Simulation summary

r²SCAN on r²SCAN+rVV10 geometries gives an O atom (bonded to H and C, and to Hf of the surface; donating an H bond to O) of intact adsorbed MeOH on amorphous HfO2 surface at a coverage of 6.7 OH per nm² (θ = 0.84 nm⁻²) (remark: one small patch, and a learned potential made the glass) a ground-state QTAIM charge of O of -1.26 e, a net Bader charge of the core-ionized oxygen atom, core-hole charge included of -0.78 e and an adsorbate Bader electron gain in the core-hole state (overstates charge transfer) of 0.20. r²SCAN on r²SCAN+rVV10 geometries predicts that a surface O atom (bonded to 2 Si; 1.4 Å below the surface's top heavy atom; one of 4 alike) of F-terminated α-cristobalite SiO2(101) (4.9 F/nm²) has a ground-state QTAIM charge of O of -1.60 e and a net Bader charge of the core-ionized oxygen atom, core-hole charge included of -0.88 e. r2SCAN meta-GGA gives a P substitutional on Al in corundum (Al2O3) (q = -4) a Bader effective charge of an individual O atom at a distance of 1.8 Å from the defect center of -1.65 e, a Bader effective charge of an individual O atom at a distance of 2.1 Å from the defect center of -1.62 e, a Bader effective charge of an individual Al atom at a distance of 2.2 Å from the defect center of 2.40 e, a Bader effective charge of an individual Al atom at a distance of 2.3 Å from the defect center of 2.46 e, a Bader effective charge of an individual Al atom at a distance of 2.5 Å from the defect center of 2.51 e and a Bader effective charge of an individual O atom at a distance of 2.6 Å from the defect center of -1.65 e.